Computed values

At the PBEsol + transition-state theory with r2SCAN vibrations level, the Ni vacancy on Si-terminated fluorite NiSi2(311) (non-reconstructed surface, lowest-γ termination) (remark: the same calculation in r2SCAN missed its lab check on pure metals' adatoms; its lowest form is Si vacancy plus Si on Ni's site; a lower path may exist; a lower form of the defect may exist; may depend on the cell's size; this ideal face wouldn't be stable in equilibrium) shows a log10 of the defect's own diffusion coefficient in cm²/s at 300 °C (along [0-11]) of -16.8.
According to a collision-limit estimate on PBE0-D3(BJ), the gas-phase reaction YCp2F → YCp2 + F (remark: not checked against measurements) has a log10 of an upper bound on the high-pressure rate constant in s⁻¹ (200 °C) of -54.6, a log10 of an upper bound on the high-pressure rate constant in s⁻¹ (300 °C) of -42.2 and a log10 of an upper bound on the high-pressure rate constant in s⁻¹ (400 °C) of -33.5.
According to PBEsol on r2SCAN+rVV10 geometries, an isolated slab with 12 metal-atom layers built from bulk P42/nmc HfO2 in the (100) orientation (indexed with a = 3.6 Å, b = 3.6 Å, c = 5.2 Å, no adsorbates) (remark: not checked against measurements) has an energy of the crystal that it was cut from relative to the bulk monoclinic (P21/c) phase of 134.8 meV per cation.
At the r2SCAN ΔSCF on r2SCAN+rVV10 geometries level, a surface Si atom (bonded to H, Si and Ge, and to Br of the adsorbate; level with the adsorbate-free surface's top heavy atom) beside reacted Br2 (split into Br (on Ge) and Br (on Si)) on (2×1)-reconstructed Si0.5Ge0.5(100) with each dimer atom capped by a single H (surface coverage 0.82 nm⁻²) (remark: its lab check passed, but had no case like this; one random arrangement of the alloy; other products may be lower) shows a core-level Si 2p3/2 binding energy (from the vacuum level of the adsorbate-free surface, calibrated to one measured line) of 104.89 eV, a core-level Si 2p3/2 binding-energy shift (relative to the substrate's own line) of 0.94 eV, an initial-state part of the Si 2p3/2 shift (relative to the substrate's own line) of 0.56 eV and a final-state (screening) part of the Si 2p3/2 shift (relative to the substrate's own line) of 0.38 eV.
According to RPBE ΔSCF on r2SCAN+rVV10 geometries, a C atom (in C2F3O2; bonded to 3 F and C) of reacted CF3COOH (split into C2F3O2 (on Ir) and H (on O)) on Ir(111), with a quarter layer of O in fcc hollows (2×2) (coverage 0.98 per nm²) (remark: not checked against measurements; other products may be lower) has a core-level C 1s binding-energy shift (relative to C bonded to 3 F and C in gaseous CF3COOH, after adding the adsorbate-free surface's work function) of -1.67 eV.
According to r2SCAN+rVV10, a free-standing (112)-oriented anatase TiO2 film (I41/amd, 6 cation layers thick) (1 H2O adsorbed on each surface per 29 Å² cell) (remark: not checked against measurements) has a mean bond length in cation layer 1 (counted from the surface, mean of both faces) of 1.892 Å, a mean bond length in cation layer 2 (counted from the surface, mean of both faces) of 1.940 Å and a mean bond length in cation layer 3 (counted from the surface, mean of both faces) of 1.944 Å.
At the transition-state theory on optB88-vdW//r2SCAN+rVV10 level, the reaction O-H* + Ru(EtCp)2 → O-Ru(EtCp)* + EtCpH (Ru(EtCp)2 = bis(ethylcyclopentadienyl)ruthenium) at a full inhibitor layer of acetylacetone (enol) (bound by Hacac + OH* → C5H7O2* + H2O; 2.8 per nm²), less one molecule per cell, on (0001) surface of wurtzite CoO bearing 5.7 bridging OH groups per square nanometre, representing cobalt native oxide (in-plane cell area 1.40 nm², pressure of the gas 10 Pa) (remark: not checked against measurements; an unconfirmed saddle; other bonds change too; this method nearly closes the oxide's gap; with estimated vibrations) shows a log10 of the rate constant of the reaction from the adsorbed state in s⁻¹ (250 °C) of -10.6.
At the r²SCAN level, an O atom (bonded to 2 In and 1 Ga; to 2 In, 1 Ga and 1 Zn without the defect; 2.78 Å from the defect) at an O vacancy holding one H (charge -1; as H on metal; the missing O was bonded to 1 In, 1 Ga and 1 Zn; nearest metals In at 1.7 Å, Ga at 1.8 Å, Zn at 2.1 Å, Zn at 2.8 Å and Ga at 3.1 Å) in amorphous InGaZnO4 quenched at 3 K/ps (remark: such values missed their lab check; a learned potential made the glass; metals trap two of the electrons, and in HSE06 such forms are almost never as stable as charge +1) shows a quadrupole coupling C_Q of ¹⁷O of 4.94 MHz and a field-gradient asymmetry η of 0.44.
According to GGA-PBEsol, the 1/2⟨110⟩ 60° dislocation in Ag (Fm-3m) (Burgers vector 1/2⟨110⟩, line along ⟨110⟩, glide plane (111), dipole array with cores 25 Å apart) (remark: not checked against measurements; includes a splitting whose width the cell sets) has a core energy (core radius b) of 0.044 eV/Å.
At the r²SCAN level, an O atom (bonded to 2 In and 1 Ga at 1.96 to 2.09 Å) in amorphous In-Ga-Zn oxide (In:Ga:Zn = 2:3:1) (defect-free, quenched sample 2) (remark: such values missed their lab check; a learned potential made the glass) shows a quadrupole coupling C_Q of ¹⁷O of 4.98 MHz and a field-gradient asymmetry η of 0.33.
At the optB88-vdW//r2SCAN+rVV10 level, the reaction [C8H17O3P]H* + RuO4 → [C8H17O3P]ORuO2(OH)* at a full inhibitor layer of octylphosphonic acid (bound by OctPO3H2 + NH2* → PC8H18O3* + NH3; 4.3 per nm²), less one molecule per cell, on a-Si3N4 surface bearing 4.3 NH2 groups and 4.3 NH groups per nm² (1.16 nm² surface unit cell) (remark: not checked against measurements; an unconfirmed saddle; its edge-sharing tetrahedra may be unusually reactive; one patch of a glass that a learned potential made; the reference layer relaxed to a lower form; the slab has a lower form) shows a transition-state energy (relative to the separated reactants) of 0.59 eV and an activation barrier (from the adsorbed state) of 1.05 eV.
At the PBE0-D3(BJ)/SMD//B3LYP-D4 level, the aqueous cleavage of the Sc-O bond of Sc(OH)F(H2O)-OSc(OH)2(H2O) (a cluster model of Sc2O3) by HCl (3 further explicit waters, etchant at 1 mol/L, its parts already together, a path on which the metal first binds the new group) (remark: this method missed its lab check; the change with temperature is unreliable; the metal has fewer neighbors than in many solids, so may react far more easily than its film; the metal may hold too few waters; ωB97M-V's barriers on metals are below measured ones; forms with a further bridge, which can be much lower, were left out) shows a log10 of the Eyring rate per bond in s⁻¹ (80 °C, 1 mol/L of preassociated etchant) of 5.3.
According to r²SCAN, an O atom (bonded to 2 In and 2 Zn; 3.98 Å from the defect) at interstitial H (charge -1; as a hydroxyl; nearest metals Zn at 2.4 Å, Zn at 2.5 Å, Zn at 2.6 Å, Zn at 2.6 Å and Zn at 2.7 Å) in amorphous In-Zn oxide (In:Zn = 1:3) (remark: not checked against measurements; a learned potential made the glass; it may ionize in a larger cell; metals trap two of the electrons, and in HSE06 such forms are almost never as stable as charge +1; without the cell's charged background, about 0.2 eV higher per unit of positive charge; with the core hole its sign may differ) has an initial-state O 1s binding-energy shift (relative to its element's mean in the defect-free film) of 0.10 eV and an initial-state O 1s binding-energy shift (relative to the same atom without the defect) of 0.02 eV.
According to HSE06 on r2SCAN geometries, an In atom (neighbours O at 2.07, 2.10, 2.18, 2.20, 2.35 and 2.49 Å; nearest metal In at 2.94 Å; 3.03 Å from the defect) at interstitial H (charge +1; as a hydroxyl; nearest metals In at 2.6 Å, In at 2.6 Å, In at 2.9 Å, In at 3.0 Å and In at 3.2 Å) in non-crystalline In2O3 (remark: such values missed their lab check, which had only other elements; a learned potential made the glass) has a quadrupole coupling C_Q of ¹¹⁵In of -290 MHz and a field-gradient asymmetry η of 0.54.
At the r2SCAN + harmonic transition-state theory on rescaled RPBE geometries and vibrations level, H_{i} migration in cobalt metal (Fm-3m, cubic) (FM order, P_H2 = 1 bar, dilute behavior assumed, tunneling and formation of compound phases excluded) (remark: the same calculation in RPBE missed its lab check on activation energies; this functional tends to overestimate metals' moments) shows a log10 of the permeability in atoms/(m s) (100 °C) of 6.1, a log10 of the permeability in atoms/(m s) (400 °C) of 12.0 and a log10 of the permeability in atoms/(m s) (800 °C) of 14.8.
At the ωB97M-V//ωB97X-D3(BJ) level, the gas-phase dissociative ionization e⁻ + Si(OH)(OEt)2 → Si(OH)(OEt)⁺ + OEt + 2 e⁻ (remark: not checked against measurements; a structure keeps a stray imaginary mode) shows a thermochemical threshold energy at 0 K of 11.28 eV.
At the r2SCAN+rVV10 level, one Bi atom on free-standing monolayer h-BN with a Stone-Wales defect (at the transition state for passing through) (remark: the atom heals the defect) shows a height above the sheet's mid-plane of 0.00 Å, a Bader charge of Bi of 1.15 e, a Hirshfeld moment of Bi of 0.54 μB, a net spin moment of 1 μB, a shortest Bi-N distance of 2.03 Å and a shortest Bi-B distance of 2.46 Å.
At the RPBE//rev-vdW-DF2 level, the reaction C2H2* → 2 CH* on Si-terminated tetragonal WSi2(112) (remark: the surface itself rearranges) shows an activation barrier from the adsorbed reactant of 1.00 eV and an energy of the transition state relative to the gas-phase reactant of -0.59 eV.
At the LAK with a full core hole on r2SCAN geometries level, an O atom (neighbours Zn at 1.90 Å (which has 4 O), In at 2.05 Å (5 O), In at 2.06 Å (6 O)) in amorphous oxide with a metal composition of In:Ga:Zn = 3:1:2 (melt-quench model no. 1, without defects, 1 eV smearing, energy calibration from the experimental ZnO peak position) (remark: not checked against measurements; a learned potential made the glass) shows a peak cross-section of the O K-edge absorption (1st of 4 peaks) of 0.98 Mb, a peak cross-section of the O K-edge absorption (2nd of 4 peaks) of 0.66 Mb, a peak cross-section of the O K-edge absorption (3rd of 4 peaks) of 0.65 Mb and a peak cross-section of the O K-edge absorption (4th of 4 peaks) of 0.40 Mb.
At the r2SCAN-D4//ωB97X-D3(BJ) level, the gas-phase ion-pair dissociation e⁻ + NCl3 → NCl2⁺ + Cl⁻ + e⁻ (remark: not checked against measurements) shows a thermochemical threshold energy at 0 K of 7.78 eV.
At the LDA level, the polar Pca2₁ phase of Hf0.5Zr0.5O2 with 3.12 cat.% Mg and compensating vacancies on 1.56% of O sites (in-plane lattice fixed to the polar phase's (001) plane at +2% biaxial strain, most stable orientation of this phase, one Zr16Hf15MgO63 special quasirandom structure) (remark: not checked against measurements) shows an energy relative to the polar Pca21 film of -13.3 meV per formula unit.
At the PBE0-D3(BJ) on r2SCAN+rVV10 geometries level, one Ne atom in porous organosilica glass (SiCOH) with Me/Si = 2/3 (simulation cell: Si27C18O45H54) (closest guest–host pair Ne···H at 2.91 Å, in one cell's bottleneck centred 2.89 Å from the nearest atom of the glass without the guest) (remark: not checked against measurements; the glass is a bond-switching model; a lower path may be missing; the top is approximate, as no saddle converged) shows a barrier to permeation (highest point of the easiest path through the glass, relative to the free gas) of -0.05 eV and a barrier to diffusion (highest point of the easiest path through the glass, relative to the lowest site) of 0.02 eV.
According to r2SCAN+rVV10, cation–anion codoped Pca2₁ ZrO2 (Ga on 12.5% of cation sites, F on 6.25% of anion sites) (fully relaxed, one Zr28Ga4O60F4 SQS, lowest unconstrained polarization switching pathway found for 32 f.u.) (remark: not checked against measurements; its saddle is one of uniform reversal) has a switching barrier of 38.6 meV per formula unit.
At the LAK with a full core hole on r2SCAN geometries level, an O atom (neighbours Zn at 2.05 Å (which has 4 O), In at 2.16 Å (5 O), In at 2.32 Å (5 O), In at 2.32 Å (5 O)) in amorphous oxide with a metal composition of In:Ga:Zn = 2:1:2 (melt-quench model no. 1, without defects, 1 eV smearing, energy calibration from the experimental ZnO peak position) (remark: such values missed their lab check; a learned potential made the glass) shows a peak energy of the O K-edge absorption (5th of 5 peaks) of 545.5 eV.
At the optB88-vdW//rev-vdW-DF2 level, SiH2N(C(CH3)(NCH(CH3)2))(CH(CH3)2)* dissociation to SiH2* + iPr-MeAMD* over the nickel-terminated (100) facet of δ-Ni2Si (lattice constants b < a < c) (iPr-amd: N,N'-diisopropylacetamidinate) (remark: the same calculation in rev-vdW-DF2 missed its lab check) shows an activation barrier from the adsorbed reactant of 0.50 eV.
At the ωB97M-V//ωB97X-D3(BJ) level, gaseous CH3CHCHCH2 (remark: not checked against measurements) shows an adiabatic ionization energy of 7.32 eV.
According to a mean-field microkinetic model on RPBE//rev-vdW-DF2 (worse than guessing on published processes), thermal ALD of RhSi on Si-terminated MnP-type RhSi(011) (axes b < a < c) from Rh(CH2CHCH2)(CO)2, then SiH3N(CH3)2 (doses: 10 Pa for 2 s then 100 Pa for 10 s, with 5 s purges) (remark: this model missed its lab check; growth from the precursor alone may be false; the model has no sink for the precursor's carbon, so any that stays limits growth; unlimited, CVD-like growth from an endless supply of gas, with solid C favoured; the amount may depend on the film's assumed reach) has a net Rh growth per cycle (300 °C) of 13 atoms/nm² and a net Si growth per cycle (300 °C) of 17 atoms/nm².
At the optB88-vdW//rev-vdW-DF2 level, C6H6-precovered Mo(110) (2.3 C6H6 per nm²) with adsorbed H2 (1.75 nm² surface supercell) (remark: the same calculation in rev-vdW-DF2 missed its lab check on clean surfaces) shows an adsorption energy (negative if bound) of -0.38 eV.
According to ωB97M-V//r2SCAN+rVV10, Sb(NMe2)3 adsorbed on α-cristobalite SiO2(101) with 4.9 single silanols per nm² (coverage 0.61 per nm², reacted: SbC6H19N3 (with H from the surface, on O)) (remark: the same calculation in r2SCAN+rVV10 missed its lab check; other products may be lower) has a reactive adsorption energy from the gas (negative if exothermic) of -1.25 eV.
According to r2SCAN+rVV10//rev-vdW-DF2, O adsorbed on the Ru(10-15) surface with 1.8 preadsorbed EtCp ligands per nm² (1.69 nm² surface supercell) (remark: the same calculation in rev-vdW-DF2 missed its lab check on clean surfaces; the clean surface's cell may differ in width) has a change in adsorption energy from the clean surface (positive if weaker) of -0.21 eV.
According to scalar-relativistic MP2, an isolated neutral Be–Te atom pair (head-on approach along the lowest potential curve found, at the stated c.m. energy) (remark: not checked against measurements) has a distance of closest approach (at 1 eV) of 1.602 Å, a distance of closest approach (at 3 eV) of 1.519 Å, a distance of closest approach (at 10 eV) of 1.342 Å, a distance of closest approach (at 30 eV) of 1.097 Å, a distance of closest approach (at 100 eV) of 0.810 Å and a distance of closest approach (at 300 eV) of 0.588 Å.
At the LDA level, cerium-doped tetragonal HfO2 (P42/nmc) at 6.25% cation substitution, dopants stacked in consecutive adjacent cation planes normal to the polar structure's b axis (variable-cell relaxation to zero stress, Hf30Ce2O64 supercell) (remark: the same calculation in r2SCAN+rVV10 missed its lab check) shows an energy relative to the polar Pca21 phase of 53.1 meV per formula unit.